Within r2SCAN+rVV10, monoclinic RbTl2USe4 [P2/m] is found to have a magnitude of the U spin magnetic moment with spin-orbit coupling of 1.29 μ_B. Within DFT (r2SCAN), tetragonal HfZr2TiN [P4/mmm] is found to have an unscreened free-electron (Drude) plasma energy of 4.32 eV, a smallest principal Drude plasma energy ħω_p of 3.78 eV, a lowest bulk plasmon energy of 8.75 eV, a solar-weighted absorptance of an optically thick sample of 42 %, a daylight transmission at 10 nm thickness of 23 % and a spectral width of the hyperbolic regime of 0.00 eV. Within DFT (r2SCAN), tetragonal AgCu2SiSe4 [I-42m] is found to have an incompressibility of 68 GPa. Within DFT (r2SCAN), monoclinic Zr3Ni2Si4 [C2/m] is found to have a mean Bader effective charge QB of Zr of 1.53 e, a mean Bader effective charge QB of Ni of -0.87 e and a mean Bader effective charge QB of Si of -0.71 e. Within r2SCAN+rVV10, orthorhombic ordered Hg0.25Cd0.75Se [Pmn2_1] is found to have a B/G of 3.97, a compressional wave velocity of 3.40 km s⁻¹, a transverse elastic wave velocity vt of 1.48 km s⁻¹, an average acoustic velocity of 1.67 km s⁻¹, a θ_Debye of 162 K and an amorphous limit of the lattice thermal conductivity of 0.38 W m-1 K-1. Within DFT (r2SCAN), hexagonal TaCoRu [P6_3/mmc] is found to have a DOS at the Fermi level (SOC included) of 0.55 per eV per atom and an atomization energy per atom with SOC of 6.32 eV/atom. Within DFT (r2SCAN), SrAg3Ga3 [P21/m] is found to have an E_form of -0.21 eV/atom. orthorhombic RbCeMgTe3 [Cmcm] was studied in r2SCAN+rVV10, where its E_form equals -1.44 eV/atom.